Simulation summary

Within r²SCAN, the Ca-Pd-Zn compound Ca$_2$PdZn$_7$ in P$\bar{4}$m2 is found to have an absorptive part of the interband relative permittivity at 3 eV of 4.5 and an absorptive part of the interband relative permittivity at 5 eV of 4.8.
Within r²SCAN+rVV10, Rb$_2$CaBrCl$_3$ in Immm is found to have a cell volume per atom of 34.6 Å³ per atom.
LaAuZnIn in F-43m was studied in r²SCAN, where its bulk modulus B equals 75 GPa.
BaCu$_4$O$_4$ (barium copper oxide) in P4/nbm was studied in HSE, where its calculated spin-resolved band gap (one channel) equals 3.08 eV.
Li$_3$AgU$_3$Se$_8$ (lithium silver uranium selenide) in R$\bar{3}$m was studied in r²SCAN, where its NN Li–Se separation equals 2.81 angstrom, its NN U–Se separation equals 2.81 angstrom and its NN Ag–Se separation equals 2.90 angstrom.
Within r²SCAN, Cu$_2$CdO$_4$ (copper cadmium oxide) in I4$_1$/a is found to have an electron effective mass for density of states calculations of 3.2 mₑ, an effective conduction band density of states (300 K) of 1.5e+20 cm⁻³, an energy offset of the second conduction band from the first of 0.82 eV, an effective mass of a hole (m*$_h$) of 3.5 mₑ, a density-of-states mass m$_d$* for holes of 3.5 mₑ and a valence band effective density of states N$_v$ at 300 K of 1.6e+20 cm⁻³.
V6Mn5Ru in Immm was studied in r²SCAN, where its DOS at the Fermi level equals 0.50 per eV per atom.
Within r²SCAN, LaRh6GeAs3 in P-6m2 is found to have an average Bader volume of La of 19.3 Å3, an average Bader volume of Rh of 16.1 Å3, an average Bader volume of Ge of 11.9 Å3 and an average Bader volume of As of 15.6 Å3.
Within r²SCAN, Ca$_2$MgH$_6$ (calcium magnesium hydride) in P$\bar{3}$m1 is found to have a hole effective mass m$_h$* in the (001) plane of 0.94 mₑ and a c-axis hole mass m$_h$,c of 0.21 mₑ.
Within r²SCAN+U, Ba3Fe10SnO20 in C2/m is found to have an electron effective mass for density of states calculations of 16 mₑ, an effective conduction band density of states (300 K) of 1.5e+21 cm⁻³, a CB1–CB2 separation within the CBM spin channel of 0.00 eV, an effective mass of a hole (m*$_h$) of 10 mₑ, a density-of-states mass m$_d$* for holes of 7.0 mₑ and a valence band effective density of states N$_v$ at 300 K of 4.6e+20 cm⁻³.
Sr6Nb2O11 in P1 was studied in r²SCAN shifted to the HSE06 gap, where its refractive index at 589 nm for light polarized at 22° to a equals 1.96, its index of refraction at 53° to the b-axis for a wavelength of 589 nm equals 1.97 and its refractive index approximately perpendicular to (001) at a wavelength of 589 nm equals 1.98.
Within r²SCAN+rVV10 shifted to the HSE06 gap, RbPmTe$_4$ (rubidium promethium telluride) in P4/nbm is found to have a refractive index at 589 nm (E ⊥ c) of 4.54 and a real part of the refractive index for E ∥ c at 589 nm of 2.65.
Within HSE, C$_{14}$H$_{14}$CuN$_8$O$_{12}$ in P$\bar{1}$ is found to have a calculated electronic band gap of 3.37 eV.
Cu$_3$(PO$_4$)$_2$ in P2$_1$/c was studied in r²SCAN, where its calculated E$_g$ (direct) equals 1.26 eV.
Within r²SCAN, BaCF in C2/m is found to have an energy above hull (E$_{hull}$) of 28 meV per atom, a cohesive energy (E$_{coh}$) of 5.64 eV per atom and a D$_{calc}$ of 4.33 g/cm^3.
C$_{18}$H$_{15}$Cl$_3$N$_2$Zn in P$\bar{1}$ was studied in HSE, where its calculated electronic band gap equals 3.20 eV.
Within r²SCAN+rVV10, C$_8$H$_{20}$Cl$_3$NPd in Immm is found to have an energy above hull (E$_{hull}$) of 73 meV per atom, a cohesive energy (E$_{coh}$) of 3.96 eV per atom and a D$_{calc}$ of 1.69 g/cm^3.
the Hf-Cr-Pt compound HfCr$_3$Pt$_{12}$ in P4/mmm was studied in r²SCAN, where its magnetization equals 0.44 T and its spin polarisation at the Fermi level equals 52 %.
Zr$_5$Pb$_3$As (zirconium lead arsenide) in P6$_3$/mcm was studied in r²SCAN, where its plasma frequency ω$_p$ equals 2.71 eV, its r.m.s. Fermi speed equals 3.78 ×10⁵ m/s, its ρ$_0$ × λ equals 26.3 ×10⁻¹⁶ Ω m², its lowest free-carrier plasma energy equals 2.36 eV, its ω$_p$,max equals 3.29 eV and its ρ × λ (best axis) equals 18.6 ×10⁻¹⁶ Ω m².
Ca$_3$Zn$_2$Ge$_3$ (calcium zinc germanide) in Cmcm was studied in r²SCAN, where its total solar absorptance of an opaque surface equals 49 %, its daylight transmission at 10 nm thickness equals 17 %, its width of the hyperbolic frequency range equals 0.00 eV and its mean imaginary dielectric constant ε₂ due to interband transitions at wavelengths of 800 to 2500 nm equals 14.
Ni$_3$Si (nickel silicide) in Pmmn was studied in r²SCAN, where its C11 equals 402 GPa, its C12 equals 153 GPa, its C13 equals 170 GPa, its C22 equals 370 GPa, its C23 equals 195 GPa and its C33 equals 349 GPa.
Within r²SCAN, La$_2$NiSi (lanthanum nickel silicide) in P2$_1$/m is found to have a cell volume per atom of 25.1 Å³ per atom.
Within r²SCAN+rVV10, C$_{11}$H$_{14}$N$_2$O$_7$S in P2$_1$ is found to have an electron effective mass along the b axis of 12 mₑ and a m$_e$* along a of 27 mₑ.
Y$_2$ZnSe (yttrium zinc selenide) in Cmcm was studied in r²SCAN, where its DOS at the Fermi level equals 0.64 per eV per atom.